Crystal; Symmetry; System; Theory; Remark; Result; expt.
Zr2V2GeSi; P4mm; -; mBEEF; -; density of states within about 0.4 eV of the Fermi level 0.508 states/eV per atom; -
Co2Al2SiGe; P4mm; 1:1 superlattice; DFT (r2SCAN); -; spin polarisation near the Fermi level 28.80 %; -
NbPt; Pmma; -; vdW-DF-cx; -; theoretical band gap 0.00 eV; NbPt (phase not stated): band gap = 0 eV (a metal, no gap)
MoW intermetallic; P4/nmm; 4:4 superlattice; DFT-PBEsol; doubtful: differences from other cells or methods may come from unequal k-meshes, smearings or other settings; "shear modulus (Hill average) 135.4 GPa; Young's modulus (Hill average) 353.4 GPa"; -
Mn2Co2SiGe; P-6m2; 1:1 superlattice; hybrid DFT (HSE06); -; "density of states within about 0.4 eV of the Fermi level 0.230 states/eV per atom; spin polarisation near the Fermi level 1.58 %; largest spin moment on one atom 3.698 μB"; -
indium selenide In2Se; R-3m; -; DFT (r2SCAN); -; density of states within about 0.4 eV of the Fermi level 0.300 states/eV per atom; -
CdCoNiIn intermetallic; F-43m; -; DFT (LDA); not the ground state; net moment 0.06 μB/atom; -
Ir3Co intermetallic; I4/mmm; -; DFT-PBEsol; -; "density of states within about 0.4 eV of the Fermi level 1.175 states/eV per atom; spin polarisation near the Fermi level -1.79 %; largest spin moment on one atom 0.993 μB"; -
MnFePtNi3 intermetallic; Pmmm; 1:1 superlattice; DFT-PBEsol; -; volume 11.8 Å³/atom; -
Y4C2SeS; R3m; 2 + 2 superlattice; hybrid DFT (HSE06); -; energy of formation -1.36 eV/atom; -
GeSiC; I-4m2; -; DFT (LDA); doubtful: it includes the strain energy of another functional's geometry; energy of formation 0.35 eV/atom; -
FePtAuCu intermetallic; I-4m2; -; DFT-PBEsol; -; energy of formation -0.04 eV/atom; -